Calculations on trigonal ZnSiN₂ (space group P3m1, no. 156) with PET-MAD-S 1.6 (machine-learned potential) yield an enthalpy of formation of -0.68 eV/atom.

With PET-OMAD-S (machine-learned potential), we obtain for cubic Sn₂MgIn (space group Fm3̄m, no. 225) an enthalpy of formation of -0.02 eV/atom.

Calculations on TaSnS2Se2 (space group P3m1) with rev-vdW-DF2 yield an enthalpy of formation of -0.65 eV/atom.

Calculations on tetragonal AlTaO₄ (space group P4̄m2, no. 115) with DFT (PBE) (remark: doubtful: it includes the strain energy of another functional's geometry) yield an enthalpy of formation of -2.67 eV/atom.

Calculations on GeAl2HfO6 (space group P4/mmm) with DFT (PBE) yield an enthalpy of formation of -2.38 eV/atom.

Calculations on trigonal In₂AlSbAs₂ (space group P3m1, no. 156) with PW91 (remark: doubtful: it includes the strain energy of another functional's geometry) yield an enthalpy of formation of -0.23 eV/atom.

Calculations on cubic Cu₂AuSn (space group Fm3̄m, no. 225) with DFT (PBE) yield an enthalpy of formation of 0.01 eV/atom.

With DFT-LDA, we obtain for tetragonal TlLiOS (space group P4/nmm, no. 129) an enthalpy of formation of -0.77 eV/atom.

With DFT-LDA, we obtain for Mg2Pb2Se3Te (space group P3m1) (remark: doubtful: it includes the strain energy of another functional's geometry) an enthalpy of formation of -0.64 eV/atom.

With SevenNet-l3i5 (machine-learned potential), we obtain for HfTaW4 (space group F-43m) an enthalpy of formation of -0.09 eV/atom.

With PET-OMAD-S (machine-learned potential), we obtain for osbornite (TiN) an enthalpy of formation of -1.97 eV/atom. In the lab, it shows a formation enthalpy of -338 kJ/mol (cubic, 298 K).

Calculations on orthorhombic GdCr₂Cu₄Ge₆ (space group Cmm2, no. 35) with PBE+U yield an enthalpy of formation of -0.09 eV/atom.

With DFT (PBE), we obtain for orthorhombic ordered Hf₀.₅Zr₀.₂₅Ti₀.₂₅O₂ (space group C222, no. 21) an enthalpy of formation of -3.40 eV/atom.

With DFT (PBEsol), we obtain for NaLiCr2F8 (space group Immm) an enthalpy of formation of -2.69 eV/atom.

With r2SCAN meta-GGA, we obtain for monoclinic ordered Rb₂Zn₀.₅Hg₀.₅Cl₄ (space group Pm, no. 6) an enthalpy of formation of -1.76 eV/atom.

With DFT-LDA, we obtain for orthorhombic CoNiCu (space group Fmm2, no. 42) (remark: doubtful: it includes the strain energy of another functional's geometry) an enthalpy of formation of 0.19 eV/atom.

Calculations on KLaHf2O6 (space group Pmm2) with DFT (PBEsol) yield an enthalpy of formation of -3.40 eV/atom.

With DFT (PBE), we obtain for hexagonal TaMoN₂ (space group P6̄m2, no. 187) an enthalpy of formation of -0.89 eV/atom.

Calculations on tetragonal LiNi₅O₅F (space group P4/mmm, no. 123) with PBE+U yield an enthalpy of formation of -1.54 eV/atom.

With RPBE, we obtain for trigonal CoPd₂Si₆ (space group P3̄m1, no. 164) (remark: doubtful: it includes the strain energy of another functional's geometry) an enthalpy of formation of -0.18 eV/atom.

Calculations on cubic NbMnCoAl (space group F4̄3m, no. 216) with DFT (PBE) yield an enthalpy of formation of -0.36 eV/atom.

With r2SCAN meta-GGA, we obtain for orthorhombic Ga₂AlAsSb₂ (space group Imm2, no. 44) an enthalpy of formation of -0.31 eV/atom.

With LAK, we obtain for orthorhombic ordered W₂Si₀.₅Ge₂.₅ (space group Imm2, no. 44) (remark: doubtful: it includes the strain energy of another functional's geometry) an enthalpy of formation of 0.97 eV/atom.

With DFT (PBEsol), we obtain for tetragonal Sc₂AlN₃ (space group I4/mmm, no. 139) (remark: doubtful: it includes the strain energy of another functional's geometry) an enthalpy of formation of -1.76 eV/atom.